First-principles data

Calculations on Fr2KYCl6 in #225 with GW (G0W0 from r2SCAN) yield a computed bandgap of 8.06 eV. Calculations on LaAlN2 in #14 with HSE06 yield a computed bandgap of 3.57 eV. With DD-RSH-CAM with spin-orbit coupling, we obtain for CsBa2Br5 in #140 a computed bandgap of 6.71 eV. With evGW0, we obtain for Na4HgAs2 in R-3m a computed bandgap of 1.86 eV.